DFT results

Hf3Co4Si4 (Immm) was studied in r²SCAN, where its shear modulus μ equals 123 GPa and its Young's modulus equals 304 GPa.

Within r²SCAN, La3ZnO (Imma) is found to have a shear modulus μ of 24 GPa and a Young's modulus of 65 GPa.

Within GGA-PBEsol, MgIr2 (P63/mmc) is found to have a shear modulus μ of 67 GPa and a Young's modulus of 182 GPa.

Within r²SCAN, ordered MgGeAs1.5P0.5 (C2) is found to have a shear modulus μ of 31 GPa and a Young's modulus of 79 GPa.

Within r2SCAN+rVV10, Hf3ZnN (Pm-3m) is found to have a shear modulus μ of 75 GPa and a Young's modulus of 196 GPa.

Ag2IrO4 (C2/m) was studied in r²SCAN, where its shear modulus μ equals 39 GPa and its Young's modulus equals 105 GPa.

Rb2PdP2 (Cmcm) was studied in r²SCAN, where its shear modulus μ equals 12 GPa and its Young's modulus equals 31 GPa.

ScPtGa (Pnma) was studied in r²SCAN, where its shear modulus μ equals 39 GPa and its Young's modulus equals 106 GPa.

LiSnP (P63mc) was studied in r²SCAN, where its shear modulus μ equals 18 GPa and its Young's modulus equals 46 GPa.

Within r²SCAN, La3O3Se (R-3) is found to have a shear modulus μ of 43 GPa and a Young's modulus of 111 GPa.

Within r²SCAN, ordered Mg0.25Hg0.5Cd0.25S (I-42m) is found to have a shear modulus μ of 16 GPa and a Young's modulus of 45 GPa.

Mg4CdSe5 (R3m) was studied in r²SCAN, where its shear modulus μ equals 17 GPa and its Young's modulus equals 46 GPa.

Within r²SCAN, ScSiH (Cmcm) is found to have a shear modulus μ of 69 GPa and a Young's modulus of 169 GPa.

Mo3Ir (Pm-3n) was studied in GGA-PBEsol, where its shear modulus μ equals 120 GPa and its Young's modulus equals 319 GPa.

Cu(BF4)F (C2/c) was studied in r²SCAN, where its shear modulus μ equals 12 GPa and its Young's modulus equals 31 GPa.

Within r²SCAN, Tl2SnO3 (Pnma) is found to have a shear modulus μ of 24 GPa and a Young's modulus of 61 GPa.

YAgSb2 (P4/nmm) was studied in r²SCAN, where its shear modulus μ equals 33 GPa and its Young's modulus equals 85 GPa.

Within r²SCAN, YIn3N4 (Cm) is found to have a shear modulus μ of 45 GPa and a Young's modulus of 121 GPa.

Within r²SCAN, FeAlSi (P4mm) is found to have a shear modulus μ of 84 GPa and a Young's modulus of 203 GPa.

Mg2Ni2Sn (Immm) was studied in r2SCAN+rVV10, where its shear modulus μ equals 40 GPa and its Young's modulus equals 105 GPa.

KTbS2 (R-3m) was studied in r²SCAN, where its shear modulus μ equals 31 GPa and its Young's modulus equals 76 GPa.

Within GGA-PBEsol, CaLaGe3 (Fmmm) is found to have a shear modulus μ of 29 GPa and a Young's modulus of 74 GPa.

Within r²SCAN, perovskite CaCrO3 is found to have a shear modulus μ of 109 GPa and a Young's modulus of 276 GPa.

Within r²SCAN, TbZnSbO (P4/nmm) is found to have a shear modulus μ of 32 GPa and a Young's modulus of 84 GPa.

NbPt2 (Immm) was studied in r²SCAN, where its shear modulus μ equals 114 GPa and its Young's modulus equals 299 GPa.

HgInPSe (R3m) was studied in r²SCAN, where its shear modulus μ equals 23 GPa and its Young's modulus equals 62 GPa.

MgPt7Ge2 (I4/mmm) was studied in r²SCAN, where its shear modulus μ equals 60 GPa and its Young's modulus equals 163 GPa.

B1 yttrium antimonide was studied in r²SCAN, where its shear modulus μ equals 40.4 GPa and its Young's modulus equals 100 GPa.

MgHfN2 (I41/amd) was studied in r2SCAN+rVV10, where its shear modulus μ equals 161 GPa and its Young's modulus equals 385 GPa.

Sr2SnBi2 (Cmc21) was studied in LDA, where its shear modulus μ equals 14 GPa and its Young's modulus equals 36 GPa.

beta-chromium(II) diphosphate was studied in r2SCAN+U, where its shear modulus μ equals 46 GPa and its Young's modulus equals 119 GPa.

Within r²SCAN, FeIr2 (Immm) is found to have a shear modulus μ of 140 GPa and a Young's modulus of 360 GPa.